Computed values

Formula	Symmetry	System	Theory	Remark	Result
WInO4	Cmmm	+1% biaxial strain in the (001) plane	DFT-LDA	-	electronic density of states near the Fermi level (within about 0.2 eV) 0.229 states/eV per atom; strain-induced change in total energy 2.156 meV per atom; mean in-plane normal stress in the tension-positive convention 3.170 GPa
tetragonal Hf₂PdCu₃	P4mm	-	WC	-	electronic density of states near the Fermi level (within about 0.2 eV) 0.445 states/eV per atom
tetragonal Ti₂RuZn	P4/mmm	-	r²SCAN+rVV10	-	electronic density of states near the Fermi level (within about 0.2 eV) 0.396 states/eV per atom; average electron speed at the Fermi level 3.165 10⁵ m/s
cubic VNi	Pm3̄m	-	HSE06 hybrid DFT	-	electronic density of states near the Fermi level (within about 0.2 eV) 0.395 states/eV per atom; DOS spin polarization near E_F 95.88 %; maximum spin magnetic moment on a single atom 1.808 Bohr magnetons
tetragonal ScZrN₂	P4/mmm	-0.5% uniaxial strain along [110]	HISS	-	electronic density of states near the Fermi level (within about 0.2 eV) 0.174 states/eV per atom; average electron speed at the Fermi level 10.94 10⁵ m/s; strain-induced change in total energy 0.379 meV per atom; tension-positive uniaxial stress -2.425 GPa
tetragonal LiPdH	P4/mmm	-	LDA (VWN)	-	electronic density of states near the Fermi level (within about 0.2 eV) 0.146 states/eV per atom
trigonal Hf₃SSe₄Te	P3m1	-	vdW-DF2	-	electronic density of states near the Fermi level (within about 0.2 eV) 0.182 states/eV per atom
Cs	R-3m	-	HSE06 hybrid DFT	-	electronic density of states near the Fermi level (within about 0.2 eV) 1.065 states/eV per atom; average electron speed at the Fermi level 6.439 10⁵ m/s
tetragonal Bi₂Se₂Te	I4/mmm	-	HSE06 hybrid DFT	-	electronic density of states near the Fermi level (within about 0.2 eV) 0.270 states/eV per atom
Ir5Rh	P4/mmm	-	DFT (PBEsol)	-	electronic density of states near the Fermi level (within about 0.2 eV) 0.949 states/eV per atom; free-carrier plasma energy averaged over all directions 9.734 eV; in-plane Drude plasma frequency 9.969 eV; ħω_p,c 9.245 eV; bulk resistivity × MFP, directional mean 3.987 10⁻¹⁶ Ω m²; resistivity–mean free path product in the basal plane 3.783 10⁻¹⁶ Ω m²
α-Sn	Fd3̄m	-	HSE06 hybrid DFT	-	electronic density of states near the Fermi level (within about 0.2 eV) 0.008 states/eV per atom
Sn2PbSi	P3m1	at 4.5 GPa	BEEF-vdW	-	electronic density of states near the Fermi level (within about 0.2 eV) 0.212 states/eV per atom
B2 RhAl	-	-3% biaxial strain in the (110) plane	rev-vdW-DF2	-	electronic density of states near the Fermi level (within about 0.2 eV) 0.322 states/eV per atom; average electron speed at the Fermi level 5.000 10⁵ m/s; strain-induced change in total energy 31.35 meV per atom; mean in-plane normal stress in the tension-positive convention -13.30 GPa
tetragonal YNiInSi₂	I4̄m2	-	HSE06 hybrid DFT	-	electronic density of states near the Fermi level (within about 0.2 eV) 0.321 states/eV per atom
orthorhombic Y₂Pt₂In	Immm	-	vdW-DF2	doubtful: it relaxed to a cell whose proportions differ from the given one's by over 8%	electronic density of states near the Fermi level (within about 0.2 eV) 0.688 states/eV per atom
cubic MgYCuZn	F4̄3m	-	HISS	-	electronic density of states near the Fermi level (within about 0.2 eV) 0.451 states/eV per atom; average electron speed at the Fermi level 6.438 10⁵ m/s; Voigt–Reuss–Hill shear modulus 34.52 GPa; isotropic Young's modulus in the Voigt–Reuss–Hill (VRH) scheme 88.04 GPa; elastic modulus C11 101.7 GPa; elastic modulus C12 47.09 GPa